Computed values

ordered Sc₀.₅Al₀.₅N [No. 156], uniaxial strain ∥ [0001]: -0.75% | r2SCAN | cell parameter a 3.331 Å | length of lattice vector c 5.128 Å | crystallographic density D_x 3.369 g cm⁻³ | average nearest-neighbor distance 1.937 Å | minimum distance from Al to its nearest neighbors 1.873 Å | maximum first-shell bond length around aluminum 1.982 Å
3R-NbS₂ [No. 160] | rev-vdW-DF2 | electronic density of states at the Fermi level N(E_F) 0.910 states/eV per atom | Fermi velocity averaged over the Fermi surface 2.585 10⁵ m/s
ordered In₀.₇₅Ga₀.₂₅Te₀.₅Se₀.₅ [No. 156], (0001) in-plane biaxial strain of +0.8% | rev-vdW-DF2 | mean atomic volume 32.2 Å³ per atom
CoNiB [Fmmm] | SevenNet-0 (machine-learned potential) | mean atomic volume 8.7 Å³ per atom
ZrTiN2 [P4/mmm], -2.4% biaxial strain in the (001) plane, other dimensions held | PBEsol (remark: without LO-TO splitting) | top zone-centre optical mode 655 cm-1
Sr3AsSb [Pm-3m], at 1 GPa | PET-OMat-S (machine-learned potential) | mean atomic volume 38.8 Å³ per atom
HfSe2, sheet | PBE | E_vac − E_VBM 5.57 eV
Na₂ScBiSb [No. 129], (001) in-plane biaxial strain of +2.4% | PBEsol | lattice strain Δd/d_0 of the (001) planes -1.488 %